DFT results

rev-vdW-DF2 on r²SCAN+rVV10 geometries predicts that the reaction Si-C + NH3 → Si-NH2 + H-C of one molecule with one Si-C bond in amorphous SiBCN with 8% H (modelled as Si28B24N54C8H10) (at one 1.81 Å bond picked as typical, with the attacked Si bonded to 2 N and 2 C, and the leaving C to 2 B and 2 Si at angles of 81°, 104° and 132° to the bond) (remark: not checked against measurements; the glass is a bond-switching model; this glass's gap and easiest reactions may be those of defects) has an E(pre-reaction complex) − E(empty glass) − E(free molecule) of -0.71 eV.

r²SCAN on r²SCAN+rVV10 geometries gives the reaction Si-CH3 + HF → Si-F + CH4 of one molecule with one Si-CH3 bond in carbon-doped oxide (SiCOH) with one CH3 per Si (amorphous Si₂₂C₂₂O₃₃H₆₆ model) (single site chosen for a low-energy transition state: bond length 1.85 Å, Si under attack with 2 O and 2 C neighbors, departing C with 3 H and 1 Si neighbors and angles to the bond of 111°, 111° and 113°) (remark: not checked against measurements; the glass is a bond-switching model) an E(pre-reaction complex) − E(empty glass) − E(free molecule) of -0.39 eV.

PBE0-D3(BJ) on r²SCAN+rVV10 geometries gives the reaction Si-H + HF → Si-F + H2 of one molecule with one Si-H bond in amorphous SiCN:H dielectric whose H atomic fraction is 21% (represented by Si₄₆N₃₂C₂₆H₂₈) (for one reaction site picked to give a low-energy transition state, where H bonded to 1 Si is displaced from Si bonded to 1 H, 2 N and 1 C, breaking a 1.47 Å bond) (remark: not checked against measurements; the glass is a bond-switching model; this glass's gap and easiest reactions may be those of defects) an E(pre-reaction complex) − E(empty glass) − E(free molecule) of -0.09 eV.

r²SCAN on r²SCAN+rVV10 geometries gives the reaction Nb-O + H2O → Nb-OH + H-O of one molecule with one Nb-O bond in amorphous Nb2O5 (at one 1.86 Å bond picked for a low transition state and for a low product, with the attacked Nb bonded to 5 O, and the leaving O to 2 Nb at an angle of 110° to the bond) (remark: not checked against measurements; a learned potential made the glass; other bonds change too; the search is unsure in glasses with a metal; counted from a lower form of the glass) an E(pre-reaction complex) − E(empty glass) − E(free molecule) of -0.86 eV.

r²SCAN+rVV10 gives the reaction Si-O + HCl → Si-Cl + H-O of one molecule with one Si-O bond in a-SiO₂ (1 OH per 6 Si, Si₃₆O₇₅H₆ supercell) (single 1.64 Å bond picked for low TS energy, attacked Si 4-fold coordinated by O, leaving O 2-fold coordinated by Si, bond angle at that O 125°) (remark: not checked against measurements; the glass is a bond-switching model) an E(pre-reaction complex) − E(empty glass) − E(free molecule) of -0.43 eV.

rev-vdW-DF2 on r²SCAN+rVV10 geometries predicts that the reaction Si-N + HF → Si-F + H-N of one molecule with one Si-N bond in hydrogenated silicon nitride glass (SiN:H, H atomic fraction 20%) represented by Si₄₄N₆₂H₂₆ (at one 1.86 Å bond selected for low product energy, attacked Si coordinated by 4 N, leaving N by 3 Si, Si–N–Si angles of 120° and 128° to the breaking bond) (remark: not checked against measurements; the glass is a bond-switching model) has an E(pre-reaction complex) − E(empty glass) − E(free molecule) of 0.18 eV.

rev-vdW-DF2 on r²SCAN+rVV10 geometries predicts that the reaction Si-CH3 + H2 → Si-H + CH4 of one molecule with one Si-CH3 bond in organosilica glass (SiCOH) with Si:CH3 = 3:1 (model composition Si₃₀C₁₀O₅₅H₃₀) (one bond chosen as representative, 1.84 Å long, coordination 3 O + 1 C at the attacked Si and 3 H + 1 Si at the leaving C, angles to the bond at that C 111°, 111°, 111°) (remark: not checked against measurements; the glass is a bond-switching model) has an E(pre-reaction complex) − E(empty glass) − E(free molecule) of -0.05 eV.

rev-vdW-DF2 on r²SCAN+rVV10 geometries gives the reaction Si-C + H2 → Si-H + H-C of one molecule with one Si-C bond in hydrogen-free a-SiOC containing 9 at.% carbon (Si₄₂C₁₀O₆₄ cell) (at one 1.98 Å bond picked for a low transition state and for a low product, with the attacked Si bonded to 3 O and 1 C, and the leaving C to 4 Si at angles of 108°, 108° and 120° to the bond) (remark: not checked against measurements; the glass is a bond-switching model) an E(pre-reaction complex) − E(empty glass) − E(free molecule) of -0.14 eV.

rev-vdW-DF2 on r²SCAN+rVV10 geometries predicts that the reaction Ti-O + HF → Ti-F + H-O of one molecule with one Ti-O bond in glassy TiO₂ (for cleavage of one 1.88 Å bond selected for a low transition-state energy, where the attacked Ti has 6 O neighbors and the departing O has 3 Ti neighbors, with angles of 94° and 131° to the bond at that O) (remark: not checked against measurements; a learned potential made the glass; the search is unsure in glasses with a metal) has an E(pre-reaction complex) − E(empty glass) − E(free molecule) of -0.26 eV.

r²SCAN+rVV10 gives the reaction Si-H + H2 → Si-H + H2 of one molecule with one Si-H bond in hydrogenated amorphous silicon carbonitride (SiCN:H) with 39% H (modelled as Si36N22C28H54) (at one 1.5 Å bond picked as typical, with the attacked Si bonded to 1 H, 1 N and 2 C, and the leaving H to 1 Si) (remark: not checked against measurements; the glass is a bond-switching model) an E(pre-reaction complex) − E(empty glass) − E(free molecule) of -0.09 eV.

r²SCAN on r²SCAN+rVV10 geometries gives the reaction Si-O + NH3 → Si-NH2 + H-O of one molecule with one Si-O bond in Si₂₈B₆P₄O₇₅ model of BPSG with three B and two P for every 14 Si (for a single site chosen for its low-energy transition state, bond length 1.66 Å, the Si under attack bound to 4 O and the departing O to 1 P and 1 Si at 123° to that bond) (remark: not checked against measurements; the glass is a bond-switching model; other bonds change too; includes a lasting rearrangement of the glass) an E(pre-reaction complex) − E(empty glass) − E(free molecule) of -0.37 eV.

rev-vdW-DF2 on r²SCAN+rVV10 geometries gives the reaction Si-H + H2O → Si-OH + H2 of one molecule with one Si-H bond in silicon-rich hydrogenated amorphous silicon nitride (SiN:H) with 13% H (modelled as Si52N56H16) (at one 1.48 Å bond picked as typical, with the attacked Si bonded to 1 H and 3 N, and the leaving H to 1 Si) (remark: not checked against measurements; the glass is a bond-switching model) an E(pre-reaction complex) − E(empty glass) − E(free molecule) of -0.51 eV.

PBE0-D3(BJ) on r²SCAN+rVV10 geometries gives the reaction Si-O + H2O → Si-OH + H-O of one molecule with one Si-O bond in glassy La₂Si₂O₇ (one representative site: d(Si–O) = 1.59 Å, attacked Si neighbors 4 O, leaving O neighbors 1 Si + 2 La, ∠Si–O–X = 95°, 119° from this bond) (remark: not checked against measurements; a learned potential made the glass; other bonds change too; the search is unsure in glasses with a metal) an E(pre-reaction complex) − E(empty glass) − E(free molecule) of 0.20 eV.

r²SCAN+rVV10 predicts that the reaction Si-CH3 + HCl → Si-Cl + CH4 of one molecule with one Si-CH3 bond in porous organosilicate glass (SiCOH) with two methyl groups to three Si (modelled as Si27C18O45H54) (at one 1.84 Å bond picked as typical, with the attacked Si bonded to 3 O and 1 C, and the leaving C to 3 H and 1 Si at angles of 111°, 111° and 112° to the bond) (remark: not checked against measurements; the glass is a bond-switching model) has an E(pre-reaction complex) − E(empty glass) − E(free molecule) of -0.33 eV.

rev-vdW-DF2 on r²SCAN+rVV10 geometries predicts that the reaction Si-Si + H2O → Si-OH + H-Si of one molecule with one Si-Si bond in a-Si:H supercell of composition H₁₂Si₁₀₈ (hydrogen atomic fraction 10%) (representative site, bond length 2.35 Å, first shell of attacked Si: 4 Si, first shell of leaving Si: 4 Si at 98°, 100°, 102° to the bond) (remark: not checked against measurements; a learned potential made the glass; some cells of the glass have a lower form) has an E(pre-reaction complex) − E(empty glass) − E(free molecule) of 1.05 eV.

PBE0-D3(BJ) on r²SCAN+rVV10 geometries gives the reaction Si-C + NH3 → Si-NH2 + H-C of one molecule with one Si-C bond in organosilicate glass (SiCOH) with 25% of its bridges as Si-CH₂-Si (Si₃₂C₁₆O₄₈H₃₂ model) (single site chosen for a low-energy transition state: bond length 1.88 Å, Si under attack with 1 O and 3 C neighbors, departing C with 2 H and 2 Si neighbors and angles to the bond of 103°, 112° and 120°) (remark: not checked against measurements; the glass is a bond-switching model) an E(pre-reaction complex) − E(empty glass) − E(free molecule) of 0.79 eV.

PBE0-D3(BJ) on r²SCAN+rVV10 geometries predicts that the reaction Si-O + H2 → Si-H + H-O of one molecule with one Si-O bond in FSG (SiOF) with 7 at.% F (modeled as Si₃₆F₈O₆₈) (single typical site: bond length 1.62 Å, Si under attack with 4 O neighbors, departing O with 2 Si neighbors and a bond angle of 142°) (remark: not checked against measurements; the glass is a bond-switching model) has an E(pre-reaction complex) − E(empty glass) − E(free molecule) of -0.15 eV.

rev-vdW-DF2 on r²SCAN+rVV10 geometries predicts that the reaction Si-CH3 + H2 → Si-H + CH4 of one molecule with one Si-CH3 bond in hydrogenated amorphous silicon carbide (SiC:H) with 42% H (modelled as Si40C44H60) (at one 1.88 Å bond picked as typical, with the attacked Si bonded to 4 C, and the leaving C to 3 H and 1 Si at angles of 109°, 112° and 113° to the bond) (remark: not checked against measurements; the glass is a bond-switching model) has an E(pre-reaction complex) − E(empty glass) − E(free molecule) of 0.22 eV.

PBE0-D3(BJ) on r²SCAN+rVV10 geometries gives the reaction Si-N + HF → Si-F + H-N of one molecule with one Si-N bond in amorphous Si3N4 (at one 1.78 Å bond picked for a low transition state, with the attacked Si bonded to 4 N, and the leaving N to 3 Si at angles of 116° and 125° to the bond) (remark: not checked against measurements; a learned potential made the glass) an E(pre-reaction complex) − E(empty glass) − E(free molecule) of 0.22 eV.

r²SCAN on r²SCAN+rVV10 geometries gives the reaction Si-O + H2O → Si-OH + H-O of one molecule with one Si-O bond in amorphous Si2N2O (at one 1.67 Å bond picked for a low product, with the attacked Si bonded to 2 O and 2 N, and the leaving O to 2 Si at an angle of 89° to the bond) (remark: not checked against measurements; a learned potential made the glass) an E(pre-reaction complex) − E(empty glass) − E(free molecule) of 0.30 eV.

r²SCAN on r²SCAN+rVV10 geometries predicts that the reaction Si-O + H2O → Si-OH + H-O of one molecule with one Si-O bond in densified amorphous SiO2 (at one 1.65 Å bond picked for a low transition state, with the attacked Si bonded to 4 O, and the leaving O to 2 Si at an angle of 123° to the bond) (remark: not checked against measurements; the glass is a bond-switching model) has an E(pre-reaction complex) − E(empty glass) − E(free molecule) of -0.28 eV.

PBE0-D3(BJ) on r²SCAN+rVV10 geometries gives the reaction Mg-O + H2O → Mg-OH + H-O of one molecule with one Mg-O bond in glassy MgAl₂O₄ (for cleavage of one typical Mg–O bond of length 2.05 Å, Mg center bound to 5 O, departing O bound to 3 Al and 1 Mg, angles at O of 96°, 111° and 114° to the bond) (remark: not checked against measurements; a learned potential made the glass; other bonds change too; the search is unsure in glasses with a metal) an E(pre-reaction complex) − E(empty glass) − E(free molecule) of 0.68 eV.

rev-vdW-DF2 on r²SCAN+rVV10 geometries gives the reaction P-O + HF → P-F + H-O of one molecule with one P-O bond in phosphorus-doped oxide (PSG) with 1 P per 8 Si (Si₃₂P₄O₇₄ cell) (one representative bond, r = 1.55 Å, attacked atom P (neighbors O ×4), leaving atom O (neighbors P ×1, Si ×1, bond angle 147°)) (remark: not checked against measurements; the glass is a bond-switching model) an E(pre-reaction complex) − E(empty glass) − E(free molecule) of -0.50 eV.

r²SCAN+rVV10 predicts that the reaction Si-O + H2O → Si-OH + H-O of one molecule with one Si-O bond in glassy Hf₂Si₂O₅N₂ (at one representative 1.7 Å bond, attacked Si coordinated to 3 O and 1 N, leaving O coordinated to 2 Si and 1 Hf at 121° and 127° to that bond) (remark: not checked against measurements; a learned potential made the glass; other bonds change too; the search is unsure in glasses with a metal) has an E(pre-reaction complex) − E(empty glass) − E(free molecule) of 0.04 eV.

PBE0-D3(BJ) on r²SCAN+rVV10 geometries gives the reaction Zr-O + NH3 → Zr-NH2 + H-O of one molecule with one Zr-O bond in glassy ZrO₂ (at one 2.18 Å bond picked for a low product, with the attacked Zr bonded to 6 O, and the leaving O to 4 Zr at angles of 100°, 103° and 106° to the bond) (remark: not checked against measurements; a learned potential made the glass; other bonds change too; the search is unsure in glasses with a metal) an E(pre-reaction complex) − E(empty glass) − E(free molecule) of -0.08 eV.

r²SCAN on r²SCAN+rVV10 geometries gives the reaction Si-O + H2O → Si-OH + H-O of one molecule with one Si-O bond in glassy Na₂Si₂O₅ (one representative site: d(Si–O) = 1.63 Å, attacked Si neighbors 4 O, leaving O neighbors 2 Si + 1 Na, ∠Si–O–X = 117°, 122° from this bond) (remark: not checked against measurements; a learned potential made the glass; other bonds change too; the search is unsure in glasses with a metal) an E(pre-reaction complex) − E(empty glass) − E(free molecule) of -0.78 eV.

rev-vdW-DF2 on r²SCAN+rVV10 geometries gives the reaction Zr-O + H2O → Zr-OH + H-O of one molecule with one Zr-O bond in glassy ZrSiO₄ (for cleavage of one 2.07 Å bond selected for a low transition-state energy, where the attacked Zr has 5 O neighbors and the departing O has 3 Zr neighbors, with angles of 99° and 155° to the bond at that O) (remark: not checked against measurements; a learned potential made the glass; other bonds change too; the search is unsure in glasses with a metal) an E(pre-reaction complex) − E(empty glass) − E(free molecule) of -1.15 eV.

r²SCAN on r²SCAN+rVV10 geometries predicts that the reaction Si-N + HF → Si-F + H-N of one molecule with one Si-N bond in glassy Si₄O₅N₂ (for one typical Si–N bond of length 1.73 Å, Si bound to 2 O and 2 N, departing N bound to 3 Si, Si–N–Si angles of 131° and 131° to this bond) (remark: not checked against measurements; a learned potential made the glass) has an E(pre-reaction complex) − E(empty glass) − E(free molecule) of -0.37 eV.

r²SCAN on r²SCAN+rVV10 geometries gives the reaction Si-C + H2 → Si-H + H-C of one molecule with one Si-C bond in a-SiOCN (11 at.% H, Si₄₀O₄₀N₁₈C₁₀H₁₄ supercell) (local environment of one typical 1.84 Å bond: 1 O, 2 N and 1 C around the attacked Si, 2 H and 2 Si around the departing C, with angles of 106°, 113° and 114° to the bond at the latter) (remark: not checked against measurements; the glass is a bond-switching model) an E(pre-reaction complex) − E(empty glass) − E(free molecule) of -0.04 eV.